Calculated properties

bixbyite In2O3, Mg_In–Mg_In pair, charge -1, spin 1/2, on the In site with 6 O at a mean 2.18 Å and the In site with 6 O at a mean 2.19 Å, about C1 symmetry, nucleus: Mg with 6 O at 2.12 to 2.26 Å, part of the defect, 2.26 Å from the atom with the most spin
functional: PBEsol on HSE06 geometries
remark: this charge is never the stable one; the isotropic part lacks core polarization
A_iso(²⁵Mg): 1.73 MHz
²⁵Mg axial hyperfine parameter b (A∥ = a + 2b): -0.15 MHz